DFT results

Task: estimate the DD-PBE0 on HSE06 geometries result for the Hf-H pair ($\mathrm{Hf_{La}}$–$\mathrm{H_{i}}$) in hexagonal La$_2$O$_3$ (space group #164) (charge -1, spin 1/2, about Cs symmetry, nucleus: La with 7 O at 2.34 to 2.76 Å, 3.75 Å from the atom with the most spin) (remark: a lower, rearranged state exists; the cell is far too small for this state).
Answer: site spin magnetisation (Voronoi-cell integration) 0.086 electrons

Task: estimate the r2SCAN on HSE06 geometries result for the Cl-F pair ($\mathrm{Cl_{C}}$–$\mathrm{F_{i}}$) in 4H-SiC (4H polytype, charge +1, spin 1/2, on the hexagonal site of C, about C1 symmetry, nucleus: C with 4 Si at 1.86 to 1.90 Å, 4.38 Å from the atom with the most spin).
Answer: site spin magnetisation (Voronoi-cell integration) 0.013 electrons

Task: estimate the r2SCAN on HSE06 geometries result for the P-Zr pair ($\mathrm{P_{Si}}$–$\mathrm{Zr_{Si}}$) in α-quartz SiO$_2$ (charge 0, spin 1/2, about C1 symmetry, nucleus: P with 4 O at 1.58 to 1.73 Å, part of the defect and with the most spin) (remark: this charge is never the stable one).
Answer: site spin magnetisation (Voronoi-cell integration) 0.554 electrons

Task: estimate the DD-PBE0 on HSE06 geometries result for interstitial Ti ($\mathrm{Ti_{i}}$) in ZB GaAs (charge +1, spin 3/2, about Td symmetry, nucleus: Ga with 4 As at 2.39 to 2.53 Å and 1 Ti at 2.63 Å, 2.63 Å from the atom with the most spin, mean of 4 alike).
Answer: site spin magnetisation (Voronoi-cell integration) 0.057 electrons

Task: estimate the PBEsol on HSE06 geometries result for the Si-vacancy pair ($\mathrm{Si_{Hf}}$–$\mathrm{V_{O}}$) in polar orthorhombic HfO$_2$ (space group #29) (charge +1, spin 1/2, on the O site with 4 Hf at a mean 2.18 Å, about C1 symmetry, nucleus: Hf with 6 O at 2.05 to 2.24 Å, 3.37 Å from the atom with the most spin) (remark: the electron may be partly the host's own).
Answer: site spin magnetisation (Voronoi-cell integration) 0.149 electrons

Q: What does r2SCAN on HSE06 geometries give for Al on Ti's site next to Y on Ti's site in anatase TiO2 (space group I41/amd) (charge -1, spin 1/2, about Cs symmetry, nucleus: O with 3 Ti at 1.92 to 2.00 Å, 2.69 Å from the atom with the most spin, mean of 2 alike) (remark: this charge is never the stable one)?
A: The site spin magnetisation (Voronoi-cell integration) is 0.042 electrons.

Q: What does PBEsol on HSE06 geometries give for the F-Zr pair ($\mathrm{F_{O}}$–$\mathrm{Zr_{Y}}$) in bixbyite Y$_2$O$_3$ (charge -1, spin 1/2, on the Y site with 6 O at a mean 2.28 Å, about C1 symmetry, nucleus: Zr with 5 O at 2.07 to 2.44 Å, part of the defect, 3.94 Å from the atom with the most spin)?
A: The site spin magnetisation (Voronoi-cell integration) is 0.009 electrons.

Q: What does PBEsol on HSE06 geometries give for the H-H pair ($\mathrm{H_{i}}$–$\mathrm{H_{i}}$) in zircon-type ZrSiO$_4$ (charge -1, spin 1/2, about C1 symmetry, nucleus: Zr with 8 O at 2.15 to 2.30 Å and 2 H at 2.29 to 2.46 Å, 3.63 Å from the atom with the most spin) (remark: this charge is never the stable one)?
A: The site spin magnetisation (Voronoi-cell integration) is 0.174 electrons.

Task: estimate the PBEsol on HSE06 geometries result for Se on O's site in monoclinic ZrO2 (space group P21/c) (charge -1, spin 1/2, on the O site with 3 Zr at a mean 2.09 Å, about C1 symmetry, nucleus: Zr with 6 O at 2.14 to 2.27 Å and 1 Se at 2.49 Å, with the most spin).
Answer: site spin magnetisation (Voronoi-cell integration) 0.284 electrons

Q: What does hybrid DFT (HSE06) give for the C-Sc pair ($\mathrm{C_{N}}$–$\mathrm{Sc_{Al}}$) in 2H-AlN (charge 0, spin 1/2, about C3v symmetry, nucleus: Sc with 3 N at 2.04 to 2.05 Å and 1 C at 2.12 Å, part of the defect, 2.12 Å from the atom with the most spin)?
A: The site spin magnetisation (Voronoi-cell integration) is 0.137 electrons, the s-orbital spin population in the atom's PAW sphere is 0.025 electrons, the p-projected spin magnetization within the atom's PAW sphere is 0.033 electrons and the d-orbital spin population in the atom's PAW sphere is 0.121 electrons.

Q: What does r2SCAN on HSE06 geometries give for the Sn-vacancy pair ($\mathrm{Sn_{C}}$–$\mathrm{V_{C}}$) in C (space group #227) (charge +1, spin 1/2, about C2h symmetry, nucleus: C with 4 C at 1.54 to 1.55 Å, 2.41 Å from the atom with the most spin, mean of 2 alike)?
A: The site spin magnetisation (Voronoi-cell integration) is 0.019 electrons.

Q: What does r2SCAN on HSE06 geometries give for Co on Hf's site in HfSiO4 (space group I41/amd) (charge 0, spin 5/2, about Cs symmetry, nucleus: Si with 4 O at 1.58 to 1.66 Å, 3.3 Å from the atom with the most spin)?
A: The site spin magnetisation (Voronoi-cell integration) is -0.011 electrons.

Task: estimate the PBEsol on HSE06 geometries result for the N-H pair ($\mathrm{N_{P}}$–$\mathrm{H_{i}}$) in zinc-blende InP (charge 0, spin 1/2, about C3v symmetry, nucleus: P with 4 In at 2.55 Å, 2.55 Å from the atom with the most spin, mean of 3 alike).
Answer: site spin magnetisation (Voronoi-cell integration) 0.058 electrons

Q: What does PBEsol on HSE06 geometries give for Tc replacing Ga in zinc blende gallium phosphide (space group F4̄3m) (charge -1, spin 1/2, about C3v symmetry, nucleus: P with 1 Tc at 2.29 Å and 3 Ga at 2.34 to 2.37 Å, 2.29 Å from the atom with the most spin, mean of 3 alike)?
A: The site spin magnetisation (Voronoi-cell integration) is 0.033 electrons.

Q: What does PBEsol on HSE06 geometries give for the Fe-Li pair ($\mathrm{Fe_{Ga}}$–$\mathrm{Li_{Ga}}$) in wurtzite GaN (space group #186) (charge 0, spin 5/2, about C1 symmetry, nucleus: Fe with 4 N at 1.85 to 1.95 Å, part of the defect and with the most spin) (remark: the ground state is unsure; may be spin-contaminated; not a gapped ground state in this method)?
A: The site spin magnetisation (Voronoi-cell integration) is 3.215 electrons.

Q: What does r2SCAN on HSE06 geometries give for the Ga-vacancy pair ($\mathrm{Ga_{Al}}$–$\mathrm{V_{O}}$) in theta-Al$_2$O$_3$ (charge +1, spin 1/2, on the Al site with 4 O at a mean 1.77 Å and the O site with 3 Al at a mean 1.83 Å, about Cs symmetry, nucleus: O with 4 Al at 1.85 to 2.00 Å, 4.05 Å from the atom with the most spin) (remark: this charge is never the stable one)?
A: The site spin magnetisation (Voronoi-cell integration) is 0.018 electrons.

Q: What does r2SCAN on HSE06 geometries give for the Mg-Ta pair ($\mathrm{Mg_{Hf}}$–$\mathrm{Ta_{Hf}}$) in HfZrO$_4$ (space group #7) (polar orthorhombic phase, Hf and Zr in alternate (001) planes, charge -2, spin 1/2, about C1 symmetry, nucleus: O with 1 Ta at 2.01 Å and 2 Zr at 2.07 to 2.15 Å, 2.01 Å from the atom with the most spin)?
A: The site spin magnetisation (Voronoi-cell integration) is 0.020 electrons.

Task: estimate the PBEsol on HSE06 geometries result for C on Si's site next to Ti on Si's site in beta-Si3N4 (space group P63/m) (charge +1, spin 1/2, about C1 symmetry, nucleus: Ti with 4 N at 1.85 to 1.97 Å, part of the defect, 3.33 Å from the atom with the most spin).
Answer: site spin magnetisation (Voronoi-cell integration) 0.002 electrons

Q: What does DD-PBE0 on HSE06 geometries give for Ga on Si's site next to Ga on Si's site in zinc-blende SiGe (space group F-43m) (an ordered alloy, charge -1, spin 1/2, about C2v symmetry, nucleus: Si with 4 Ge at 2.39 to 2.41 Å, 4.58 Å from the atom with the most spin, mean of 4 alike) (remark: the cell is far too small for this state)?
A: The site spin magnetisation (Voronoi-cell integration) is 0.005 electrons.

Task: estimate the hybrid DFT (HSE06) result for Ag replacing In ($\mathrm{Ag_{In}}$) in cubic In$_2$O$_3$ (charge +1, spin 1/2, on the In site with 6 O at a mean 2.18 Å, about Ci symmetry, nucleus: In with 6 O at 2.13 to 2.22 Å, 3.87 Å from the atom with the most spin, mean of 2 alike).
Answer: site spin magnetisation (Voronoi-cell integration) 0.000 electrons, s-orbital spin population in the atom's PAW sphere -0.002 electrons, p-projected spin magnetization within the atom's PAW sphere -0.001 electrons and d-orbital spin population in the atom's PAW sphere 0.002 electrons

Task: estimate the hybrid DFT (HSE06) result for the Bi-vacancy pair ($\mathrm{Bi_{Si}}$–$\mathrm{V_{Si}}$) in diamond cubic Si (charge 0, spin 1/2, about Cs symmetry, nucleus: Si with 3 Si at 2.34 to 2.35 Å, 3.85 Å from the atom with the most spin) (remark: the ground state is unsure; may be spin-contaminated).
Answer: site spin magnetisation (Voronoi-cell integration) -0.416 electrons, s-orbital spin population in the atom's PAW sphere -0.029 electrons, p-projected spin magnetization within the atom's PAW sphere -0.143 electrons and d-orbital spin population in the atom's PAW sphere 0.003 electrons

Q: What does r2SCAN on HSE06 geometries give for the In-In pair ($\mathrm{In_{Sn}}$–$\mathrm{In_{Sn}}$) in rutile SnO$_2$ (space group #136) (charge -1, spin 1/2, about Cs symmetry, nucleus: Sn with 6 O at 2.03 to 2.09 Å, 3.71 Å from the atom with the most spin)?
A: The site spin magnetisation (Voronoi-cell integration) is -0.001 electrons.

Task: estimate the r2SCAN on HSE06 geometries result for a Tc-for-Ga substitution in InGaZnO4 (space group P2/m, no. 10) (Ga and Zn ordered in rows, charge 0, spin 2, about Cs symmetry, nucleus: Tc with 5 O at 2.00 to 2.20 Å, part of the defect and with the most spin).
Answer: site spin magnetisation (Voronoi-cell integration) 3.143 electrons

Task: estimate the PBEsol on HSE06 geometries result for a substitutional Cd impurity ($\mathrm{Cd_{Ge}}$) in diamond-cubic Ge (space group #227) (at the measured lattice, charge 0, spin 1, about C3v symmetry, nucleus: Cd with 4 Ge at 2.51 to 2.57 Å, part of the defect, 2.57 Å from the atom with the most spin) (remark: probably depends on the cell's size; sensitive to the k-mesh).
Answer: site spin magnetisation (Voronoi-cell integration) 0.112 electrons

Q: What does hybrid DFT (HSE06) give for vanadium replacing Ti in tetragonal SrTiO$_3$ (space group #140) (charge 0, spin 1/2, about C1 symmetry, nucleus: V with 6 O at 1.75 to 2.02 Å, part of the defect and with the most spin) (remark: some of the distortion may be the host's own)?
A: The site spin magnetisation (Voronoi-cell integration) is 0.940 electrons, the s-orbital spin population in the atom's PAW sphere is 0.006 electrons, the p-projected spin magnetization within the atom's PAW sphere is 0.008 electrons and the d-orbital spin population in the atom's PAW sphere is 0.929 electrons.